{"formula": "La2TaNb3Co4", "sg": "C222, #21", "xc": "optB86b-vdW", "density of states within about 0.2 eV of the Fermi level [states/eV per atom]": 0.676}
{"formula": "CoFeB2", "sg": "Amm2, #38", "xc": "PBEsol+SOC", "density of states within about 0.2 eV of the Fermi level [states/eV per atom]": 0.661, "largest spin moment on one atom [μB]": 0.965, "largest orbital moment on one atom, in size [μB]": 0.025}
{"formula": "ZrTaNbSi6", "sg": "P2, #3", "xc": "HISS+SOC", "density of states within about 0.2 eV of the Fermi level [states/eV per atom]": 0.174}
{"formula": "RuNi", "sg": "R-3m", "xc": "r2SCAN+rVV10", "density of states within about 0.2 eV of the Fermi level [states/eV per atom]": 1.196, "mean Fermi velocity [10⁵ m/s]": 4.028}
{"formula": "NiCu3", "sg": "Pm-3m, #221", "case": "in the unit cell of NiPt3", "xc": "r²SCAN", "remark": "doubtful", "density of states within about 0.2 eV of the Fermi level [states/eV per atom]": 0.611, "mean Fermi velocity [10⁵ m/s]": 3.710}
{"formula": "HfTaTi2N4", "sg": "I4/mmm, #139", "xc": "HSE06", "density of states within about 0.2 eV of the Fermi level [states/eV per atom]": 0.345}
{"formula": "Pd4PtAg4", "sg": "I4/mmm, #139", "case": "under uniaxial strain of +2% in the [001] direction, other dimensions fixed", "xc": "HSE06", "density of states within about 0.2 eV of the Fermi level [states/eV per atom]": 0.364, "energy relative to the unstrained cell [meV/atom]": 3.405, "uniaxial stress, positive in tension [GPa]": 3.164}
{"formula": "Ge2Pb5C", "sg": "Pmm2, #25", "xc": "HSE06", "remark": "doubtful: it relaxed to a cell whose proportions differ from the given one's by over 8%", "density of states within about 0.2 eV of the Fermi level [states/eV per atom]": 0.296, "shear modulus (Hill average) [GPa]": 12.67, "Young's modulus (Hill average) [GPa]": 33.93, "Poisson's ratio (Hill average)": 0.339, "longitudinal speed of sound in a polycrystal [km/s]": 2.406, "transverse speed of sound in a polycrystal [km/s]": 1.187}
{"formula": "W3Mo3SnGe", "sg": "R3, #146", "xc": "r²SCAN", "density of states within about 0.2 eV of the Fermi level [states/eV per atom]": 0.469}
{"formula": "CsO2F2", "sg": "C2/m, #12", "xc": "PBEsol+D3(BJ)", "remark": "doubtful: the average over energy may be far from the value at the Fermi level itself, and can even change the other way", "density of states within about 0.2 eV of the Fermi level [states/eV per atom]": 1.076}
{"formula": "Sc2TiZn", "sg": "P4/mmm, #123", "xc": "PBEsol", "density of states within about 0.2 eV of the Fermi level [states/eV per atom]": 1.046, "mean Fermi velocity [10⁵ m/s]": 2.025, "shear modulus (Hill average) [GPa]": 43.10, "Young's modulus (Hill average) [GPa]": 109.7, "elastic constant C11 [GPa]": 127.5, "elastic constant C12 [GPa]": 43.55}
{"formula": "Mo2Al", "sg": "P-3m1, #164", "xc": "PBEsol", "density of states within about 0.2 eV of the Fermi level [states/eV per atom]": 0.501, "mean Fermi velocity [10⁵ m/s]": 5.839, "shear modulus (Hill average) [GPa]": 89.49, "Young's modulus (Hill average) [GPa]": 236.2, "elastic constant C11 [GPa]": 372.2, "elastic constant C12 [GPa]": 178.8}